formula & space group & theory & result & observed \\
\hline
Pd5SnTe2 & I4/mmm & DFT (r2SCAN) & density 9.20 g cm⁻³; formation energy with respect to competing phases -1 meV/atom; cohesive energy 3.99 eV/atom; electronic density of states at the Fermi level N(E_F) 0.38 per eV per atom & - \\
lammerite (Cu3(AsO4)2) & P21/c & r2SCAN+U & density 5.24 g cm⁻³; formation energy with respect to competing phases -20 meV/atom & density = 5.032 g/cm³ (synthetic monoclinic P21/c, X-ray density from cell) \\
half-Heusler NdPdBi & - & r2SCAN+rVV10 & density 9.77 g cm⁻³; formation energy with respect to competing phases -115 meV/atom & - \\
cubic CdO2 & - & DFT (r2SCAN) & density 6.39 g cm⁻³; cohesive energy 2.92 eV/atom & - \\
Ge4TeS3 & P-1, #2 & r2SCAN+rVV10 & density 4.59 g cm⁻³; formation energy with respect to competing phases 62 meV/atom; cohesive energy 3.68 eV/atom & - \\
YHf3N4 & Cmmm, #65 & DFT (r2SCAN) & density 11.58 g cm⁻³; cohesive energy 7.20 eV/atom; electronic density of states at the Fermi level N(E_F) 0.255 per eV per atom & - \\
Ca3SnTe4 & R-3m & DFT (r2SCAN) & density 4.76 g cm⁻³; formation energy with respect to competing phases 25 meV/atom; cohesive energy 3.81 eV/atom & - \\
KBrO3 & R3m, #160 & DFT (r2SCAN) & density 3.28 g cm⁻³; formation energy with respect to competing phases 145 meV/atom; cohesive energy 2.81 eV/atom & density = 3270 kg/m³ (291 K) \\